{"compound": "RuPtO₄", "space_group": "Cmmm, No. 65", "method": "r2SCAN", "a [Å]": 6.383, "lattice parameter b [Å]": 6.392, "unit-cell parameter c [Å]": 3.134, "crystallographic density Dx [g/cm³]": 9.356, "average nearest-neighbor distance ⟨dNN⟩ [Å]": 1.962, "shortest center-to-vertex distance in the Ru coordination polyhedron [Å]": 1.942}
{"compound": "BiOF", "space_group": "R-3m", "method": "HSE06", "a [Å]": 3.983, "unit-cell parameter c [Å]": 20.43, "crystallographic density Dx [g/cm³]": 8.662, "average nearest-neighbor distance ⟨dNN⟩ [Å]": 2.302, "measured": "BiOF (zavaritskite, P4/nmm): density = 9 g/cm³ (measured specific gravity)"}
{"compound": "FeCuN", "space_group": "P4/nmm", "system": "at 12 GPa", "method": "r2SCAN", "a [Å]": 2.785, "unit-cell parameter c [Å]": 7.474, "crystallographic density Dx [g/cm³]": 7.641, "average nearest-neighbor distance ⟨dNN⟩ [Å]": 1.950, "shortest center-to-vertex distance in the Fe coordination polyhedron [Å]": 1.969, "distance from Fe to its farthest first-shell neighbor [Å]": 2.144}
{"compound": "ZnAl6SnN8", "space_group": "P-42m", "method": "r2SCAN", "a [Å]": 4.486, "unit-cell parameter c [Å]": 8.861, "crystallographic density Dx [g/cm³]": 4.265, "average nearest-neighbor distance ⟨dNN⟩ [Å]": 1.893}
{"compound": "Sc₂AlN₃", "space_group": "I4/mmm, No. 139", "system": "at 1.5 GPa", "method": "HSE06", "a [Å]": 3.104, "unit-cell parameter c [Å]": 12.96, "crystallographic density Dx [g/cm³]": 4.227, "average nearest-neighbor distance ⟨dNN⟩ [Å]": 2.082, "shortest center-to-vertex distance in the N coordination polyhedron [Å]": 2.060, "distance from N to its farthest first-shell neighbor [Å]": 2.317}
{"compound": "Ag3PSe4", "space_group": "Pmn21", "method": "r2SCAN", "a [Å]": 7.958, "lattice parameter b [Å]": 7.342, "unit-cell parameter c [Å]": 6.675, "crystallographic density Dx [g/cm³]": 5.709, "average nearest-neighbor distance ⟨dNN⟩ [Å]": 2.375}
{"compound": "Pt₂B", "space_group": "Pnnm, No. 58", "method": "r2SCAN", "a [Å]": 4.255, "lattice parameter b [Å]": 5.629, "unit-cell parameter c [Å]": 3.279, "crystallographic density Dx [g/cm³]": 16.96, "average nearest-neighbor distance ⟨dNN⟩ [Å]": 2.155}
{"compound": "NiAuSn", "space_group": "I4/mmm, No. 139", "method": "r2SCAN", "a [Å]": 4.062, "unit-cell parameter c [Å]": 12.55, "crystallographic density Dx [g/cm³]": 12.00, "average nearest-neighbor distance ⟨dNN⟩ [Å]": 2.678}
{"compound": "CsCl-type CoFe", "method": "r2SCAN", "a [Å]": 2.839, "crystallographic density Dx [g/cm³]": 8.334, "average nearest-neighbor distance ⟨dNN⟩ [Å]": 2.458, "measured": "a = 2.857 Å (CsCl type), density = 8.23 g/cm³ (wairauite, calculated from X-ray cell)"}
{"compound": "Ba₂LaRuO₆", "space_group": "R3̄, No. 148", "system": "+0.75% biaxial strain in the (0001) plane", "method": "HSE06", "remark": "not the ground state", "a [Å]": 6.107, "unit-cell parameter c [Å]": 14.52, "crystallographic density Dx [g/cm³]": 6.488, "average nearest-neighbor distance ⟨dNN⟩ [Å]": 2.160, "shortest center-to-vertex distance in the Ba coordination polyhedron [Å]": 2.786, "distance from Ba to its farthest first-shell neighbor [Å]": 3.094}
{"compound": "Ba₃PtAu₂As₃", "space_group": "R32, No. 155", "method": "r2SCAN", "a [Å]": 7.734, "unit-cell parameter c [Å]": 14.15, "crystallographic density Dx [g/cm³]": 8.332, "average nearest-neighbor distance ⟨dNN⟩ [Å]": 2.843}
{"compound": "W4Se5STe2", "space_group": "P1", "method": "r2SCAN+D3(BJ)", "a [Å]": 6.675, "lattice parameter b [Å]": 6.675, "unit-cell parameter c [Å]": 6.983, "crystallographic density Dx [g/cm³]": 9.093, "average nearest-neighbor distance ⟨dNN⟩ [Å]": 2.518}
{"compound": "GaAl2B2Sb5", "space_group": "R3m", "system": "-1.5% uniaxial strain along [0001]", "method": "r2SCAN", "a [Å]": 4.115, "unit-cell parameter c [Å]": 50.11, "crystallographic density Dx [g/cm³]": 5.112, "average nearest-neighbor distance ⟨dNN⟩ [Å]": 2.440, "shortest center-to-vertex distance in the Ga coordination polyhedron [Å]": 2.565, "distance from Ga to its farthest first-shell neighbor [Å]": 2.599}
{"compound": "TiCo₂Pt", "space_group": "P4/mmm, No. 123", "system": "-0.75% biaxial strain in the (001) plane", "method": "r2SCAN", "remark": "doubtful", "a [Å]": 3.665, "unit-cell parameter c [Å]": 3.814, "crystallographic density Dx [g/cm³]": 11.69, "average nearest-neighbor distance ⟨dNN⟩ [Å]": 2.592, "shortest center-to-vertex distance in the Co coordination polyhedron [Å]": 2.592, "distance from Co to its farthest first-shell neighbor [Å]": 2.645}
{"compound": "AgTlGeF6", "space_group": "P312", "system": "-4.5% biaxial strain in the (0001) plane", "method": "r2SCAN", "a [Å]": 5.620, "crystallographic density Dx [g/cm³]": 5.233, "average nearest-neighbor distance ⟨dNN⟩ [Å]": 1.977, "shortest center-to-vertex distance in the Ge coordination polyhedron [Å]": 1.804, "distance from Ge to its farthest first-shell neighbor [Å]": 1.804, "out-of-plane strain ε⊥ for the (0001) orientation [%]": 8.089}
{"compound": "NiGaO3", "space_group": "P63/mmc", "system": "+1% biaxial strain in the (11-20) plane", "method": "PBEsol", "a [Å]": 3.147, "unit-cell parameter c [Å]": 11.71, "crystallographic density Dx [g/cm³]": 5.899, "average nearest-neighbor distance ⟨dNN⟩ [Å]": 1.919, "shortest center-to-vertex distance in the O coordination polyhedron [Å]": 1.807, "distance from O to its farthest first-shell neighbor [Å]": 2.049}
{"compound": "TiNbMo₆", "space_group": "Amm2, No. 38", "method": "r2SCAN", "a [Å]": 4.471, "lattice parameter b [Å]": 6.336, "unit-cell parameter c [Å]": 8.960, "crystallographic density Dx [g/cm³]": 9.376, "average nearest-neighbor distance ⟨dNN⟩ [Å]": 2.730}
{"compound": "Te3SeO8", "space_group": "C2", "method": "HSE06", "a [Å]": 6.830, "lattice parameter b [Å]": 7.003, "unit-cell parameter c [Å]": 7.596, "crystallographic density Dx [g/cm³]": 5.391, "average nearest-neighbor distance ⟨dNN⟩ [Å]": 1.818, "lattice parameter β (conventional cell) [degrees]": 90.56}
{"compound": "MgCu₂S₂", "space_group": "P3̄m1, No. 164", "method": "HSE06", "a [Å]": 3.800, "unit-cell parameter c [Å]": 6.269, "crystallographic density Dx [g/cm³]": 4.566, "average nearest-neighbor distance ⟨dNN⟩ [Å]": 2.438}
{"compound": "Ni₅ZnSe", "space_group": "P4/mmm, No. 123", "method": "r2SCAN", "a [Å]": 3.582, "unit-cell parameter c [Å]": 6.556, "crystallographic density Dx [g/cm³]": 8.644, "average nearest-neighbor distance ⟨dNN⟩ [Å]": 2.399}
{"compound": "AlB₃N₄", "space_group": "P4̄3m, No. 215", "system": "at 8 GPa", "method": "r2SCAN", "a [Å]": 3.793, "crystallographic density Dx [g/cm³]": 3.512, "average nearest-neighbor distance ⟨dNN⟩ [Å]": 1.626, "shortest center-to-vertex distance in the B coordination polyhedron [Å]": 1.607, "distance from B to its farthest first-shell neighbor [Å]": 1.607, "relative volume change [%]": -2.341}
{"compound": "In₂Al₂PAs₃", "space_group": "P4̄m2, No. 115", "method": "HSE06", "a [Å]": 4.128, "unit-cell parameter c [Å]": 11.69, "crystallographic density Dx [g/cm³]": 4.496, "average nearest-neighbor distance ⟨dNN⟩ [Å]": 2.502}
{"compound": "ScIn₂AlN₄", "space_group": "Cmmm, No. 65", "system": "at 3 GPa", "method": "HSE06", "a [Å]": 6.302, "lattice parameter b [Å]": 8.896, "unit-cell parameter c [Å]": 3.166, "crystallographic density Dx [g/cm³]": 6.690, "average nearest-neighbor distance ⟨dNN⟩ [Å]": 2.174, "shortest center-to-vertex distance in the N coordination polyhedron [Å]": 2.094}
{"compound": "Ge₂Si₃C₂", "space_group": "R3m, No. 160", "method": "r2SCAN", "a [Å]": 3.442, "unit-cell parameter c [Å]": 61.28, "crystallographic density Dx [g/cm³]": 4.017, "average nearest-neighbor distance ⟨dNN⟩ [Å]": 2.047, "shortest center-to-vertex distance in the Si coordination polyhedron [Å]": 1.888, "distance from Si to its farthest first-shell neighbor [Å]": 2.397}
{"compound": "H2InCl5", "space_group": "P1", "method": "r2SCAN+D3(BJ)", "a [Å]": 5.183, "lattice parameter b [Å]": 6.488, "unit-cell parameter c [Å]": 6.686, "crystallographic density Dx [g/cm³]": 2.544, "average nearest-neighbor distance ⟨dNN⟩ [Å]": 1.769}
{"compound": "Hf₅AlN₄", "space_group": "I4/m, No. 87", "system": "at 6 GPa", "method": "r2SCAN", "a [Å]": 7.389, "unit-cell parameter c [Å]": 4.698, "crystallographic density Dx [g/cm³]": 12.63, "average nearest-neighbor distance ⟨dNN⟩ [Å]": 2.225, "⟨dNN⟩ (Al site, 6-fold coordination) [Å]": 2.454}
{"compound": "YBiO₄", "space_group": "P2/c, No. 13", "method": "r2SCAN", "a [Å]": 5.253, "lattice parameter b [Å]": 5.510, "unit-cell parameter c [Å]": 5.468, "crystallographic density Dx [g/cm³]": 7.617, "average nearest-neighbor distance ⟨dNN⟩ [Å]": 2.091, "lattice parameter β (conventional cell) [degrees]": 94.50}
{"compound": "In3GaSe3S", "space_group": "Cm", "system": "+1% uniaxial strain along [001]", "method": "r2SCAN+D3(BJ)", "a [Å]": 16.69, "lattice parameter b [Å]": 3.901, "unit-cell parameter c [Å]": 6.856, "crystallographic density Dx [g/cm³]": 5.128, "average nearest-neighbor distance ⟨dNN⟩ [Å]": 2.533, "shortest center-to-vertex distance in the Se coordination polyhedron [Å]": 2.462}
{"compound": "MgHg3ZnTe5", "space_group": "R3m", "system": "at 6 GPa", "method": "r2SCAN", "a [Å]": 4.387, "unit-cell parameter c [Å]": 54.28, "crystallographic density Dx [g/cm³]": 7.321, "average nearest-neighbor distance ⟨dNN⟩ [Å]": 2.676, "shortest center-to-vertex distance in the Zn coordination polyhedron [Å]": 2.582, "distance from Zn to its farthest first-shell neighbor [Å]": 2.628}
{"compound": "Cs₂GeCl₅Br", "space_group": "I4mm, No. 107", "method": "r2SCAN", "a [Å]": 7.433, "unit-cell parameter c [Å]": 10.28, "crystallographic density Dx [g/cm³]": 3.483, "average nearest-neighbor distance ⟨dNN⟩ [Å]": 2.640}
{"compound": "Sc7InO12", "space_group": "Pm", "method": "r2SCAN", "a [Å]": 5.607, "lattice parameter b [Å]": 3.061, "unit-cell parameter c [Å]": 12.28, "crystallographic density Dx [g/cm³]": 4.896, "average nearest-neighbor distance ⟨dNN⟩ [Å]": 2.100, "lattice parameter β (conventional cell) [degrees]": 90.13}
{"compound": "Zr₃S₄Te₂", "space_group": "P3̄m1, No. 164", "system": "at 6 GPa", "method": "r2SCAN+rVV10", "a [Å]": 3.662, "unit-cell parameter c [Å]": 17.41, "crystallographic density Dx [g/cm³]": 5.397, "average nearest-neighbor distance ⟨dNN⟩ [Å]": 2.603, "shortest center-to-vertex distance in the Te coordination polyhedron [Å]": 2.865, "distance from Te to its farthest first-shell neighbor [Å]": 2.865}